According to r2SCAN+D3(BJ), the (010) surface plane of Au3In5Sb (Imm2, No. 44) (20.9 Å film) (remark: doubtful: it includes the strain energy of another functional's geometry) has a specific surface energy of 0.8 J/m^2.
According to GGA-PBEsol, the (10-10) surface plane of Mg3NiIn3Ge2 (P-62m, No. 189) (18.8 Å film) has a specific surface energy of 0.7 J/m^2.
At the r²SCAN level, the (0001) surface of Pt2AgTe3 (P-3m1) (15.5 Å film) shows a specific surface energy of 0.2 J/m^2.
According to optB88-vdW, the (110) surface plane of ordered Sc0.5Al0.5N (P4/nmm, No. 129) (10.8 Å film) (remark: doubtful: it includes the strain energy of another functional's geometry) has a specific surface energy of 1.2 J/m^2.
At the GGA-PBEsol level, the (010) surface of Cs2AgCl7 (I4/mmm) (3.8 Å film) shows a specific surface energy of 0.1 J/m^2.
At the r2SCAN+SOC level, the (110) surface plane of Y5Pd4In (P4/mmm, No. 123) (7.4 Å film) (remark: doubtful: it includes the strain energy of another functional's geometry) shows a specific surface energy of 1.1 J/m^2.
At the PET-MAD-S 1.6 (machine-learned potential) level, the (11-20) surface plane of MgZn2SSe2 (P3m1, No. 156) (4.0 Å film) shows a specific surface energy of 0.4 J/m^2.
According to r2SCAN+D3(BJ)-ATM, the (001) surface plane of SrNbO3 (Pnma, No. 62) (11.3 Å film) has a specific surface energy of 1.6 J/m^2.